Q: What does r2SCAN+rVV10 give for orthorhombic Hf2Ga3 (space group Cmcm, #63)?
A: The energy of formation is -0.49 eV/atom.

Task: estimate the DFT (r2SCAN) result for tetragonal In2BiS (space group P4/mmm, #123).
Answer: energy of formation -0.24 eV/atom

Q: What does DFT (r2SCAN) give for Y2Mn2Ga2B (space group C2/m)?
A: The energy of formation is -0.28 eV/atom.

Q: What does r2SCAN+SOC give for ScGa (space group Pnma)?
A: The energy of formation is -0.70 eV/atom.

Q: What does optPBE-vdW give for Mn2Al (space group I4/mmm)?
A: The energy of formation is -0.28 eV/atom.

Task: estimate the DFT (PBEsol) result for monoclinic Ga4B4As6BiSb (space group Pm, #6).
Answer: energy of formation 0.10 eV/atom

Q: What does hybrid DFT (HSE06) give for tetragonal ZrRu2N (space group P4/nmm, #129) (remark: doubtful)?
A: The energy of formation is -0.76 eV/atom.

Q: What does DFT (LDA) give for monoclinic GeSe3 (space group P2_1/m, #11) (remark: doubtful: it includes the strain energy of another functional's geometry)?
A: The energy of formation is -0.05 eV/atom.

Q: What does WC give for orthorhombic NiAuIn (space group Imma, #74)?
A: The energy of formation is -0.06 eV/atom.

Q: What does TM give for trigonal Ca3Sc2ZrO9 (space group P-3m1, #164) (remark: doubtful: it includes the strain energy of another functional's geometry)?
A: The energy of formation is -2.91 eV/atom.

Task: estimate the PET-OMat-S (machine-learned potential) result for orthorhombic Fe5PtNi6 (space group Cmmm, #65).
Answer: energy of formation -0.09 eV/atom

Task: estimate the DFT (PBEsol) result for trigonal Ba3ZrTi2O9 (space group P-3m1, #164).
Answer: energy of formation -3.31 eV/atom

Q: What does r2SCAN+rVV10 give for monoclinic MgMoSe4 (space group P2/c, #13) (remark: doubtful: it includes the strain energy of another functional's geometry)?
A: The energy of formation is -0.55 eV/atom.

Q: What does DFT (r2SCAN) give for trigonal Ca3Au2Cd2Sb4 (space group P-3m1, #164)?
A: The energy of formation is -0.77 eV/atom.

Task: estimate the DFT (PBEsol) result for hexagonal FeCo4Pd (space group P6/mmm, #191).
Answer: energy of formation 0.08 eV/atom

Task: estimate the MACE-MPA-0 (machine-learned potential) result for orthorhombic Co2PtNi (space group Pmma, #51).
Answer: energy of formation -0.07 eV/atom

Task: estimate the SevenNet-l3i5 (machine-learned potential) result for NbTaInC (space group P-3m1).
Answer: energy of formation -0.43 eV/atom

Q: What does TM give for monoclinic As2Se5 (space group C2/m, #12) (remark: doubtful: it includes the strain energy of another functional's geometry)?
A: The energy of formation is -0.03 eV/atom.

Task: estimate the r2SCAN+rVV10 result for rhombohedral Mg2Hg2SSe3 (space group R3m, #160).
Answer: energy of formation -0.85 eV/atom

Q: What does DFT (PBEsol) give for trigonal Fe7GaAl4 (space group P-3m1, #164)?
A: The energy of formation is -0.23 eV/atom.

Q: What does hybrid DFT (HSE06) give for rhombohedral GdSiO (space group R-3m, #166) (remark: doubtful: it includes the strain energy of another functional's geometry)?
A: The energy of formation is -2.22 eV/atom.

Task: estimate the DFT (PBEsol) result for tetragonal BaLaO (space group P4/nmm, #129) (remark: doubtful: it relaxed to a cell whose proportions differ from the given one's by over 8%).
Answer: energy of formation -1.88 eV/atom

Task: estimate the DFT (PBEsol) result for orthorhombic TaNiPd (space group Pmmn, #59).
Answer: energy of formation -0.39 eV/atom

Task: estimate the r2SCAN+rVV10 result for monoclinic Tl4SSe (space group C2/m, #12).
Answer: energy of formation -0.42 eV/atom

Q: What does r2SCAN+SOC give for monoclinic Ag7AuIn2Sb (space group Cm, #8) (remark: doubtful: it includes the strain energy of another functional's geometry)?
A: The energy of formation is -0.02 eV/atom.

In experiments on NbC (Fm-3m), the formation enthalpy is -138.9 kJ/mol (298 K).
Task: estimate the DFT (PBEsol) result for NbC (space group P-6m2).
Answer: energy of formation -0.21 eV/atom

Task: estimate the PET-OMAD-S (machine-learned potential) result for monoclinic Pd4Al3Ga3 (space group Pm, #6) (Pm order with 50% unlike pairs).
Answer: energy of formation -0.67 eV/atom

Task: estimate the DFT (PBEsol) result for Pb2BiNbO6 (space group C2/m).
Answer: energy of formation -1.76 eV/atom

Task: estimate the BEEF-vdW result for triclinic AlGa3TeSeS2 (space group P1, #1) (P1 order with 50% unlike pairs) (remark: doubtful: it includes the strain energy of another functional's geometry).
Answer: energy of formation -0.60 eV/atom

Task: estimate the r2SCAN+rVV10 result for orthorhombic ScGaGe (space group Cmcm, #63).
Answer: energy of formation -0.60 eV/atom

Task: estimate the PET-OMat-S (machine-learned potential) result for Fe4CoNi2 (space group Fmm2).
Answer: energy of formation 0.00 eV/atom

Experiment gives CrSi (P213) a formation enthalpy of -15 kcal/mol (298 K).
Task: estimate the DFT (r2SCAN) result for orthorhombic CrSi (space group P2_12_12_1, #19).
Answer: energy of formation -0.10 eV/atom